Calculations on the reaction WF6 → WF5* + F* at a full inhibitor layer of bis(dimethylamino)dimethylsilane (bound by SiMe2(NMe2)2 → SiC4H12N* + C2H6N*; 1.1 per nm²) on bare TiN(100) (1.78 nm² cell) with r2SCAN+rVV10 yield a Bader charge on the reacting Ti atom in the transition state of 1.86 e, a Bader charge on the reacting W atom in the transition state of 2.40 e and a Bader charge on the reacting F atom in the transition state of -0.75 e.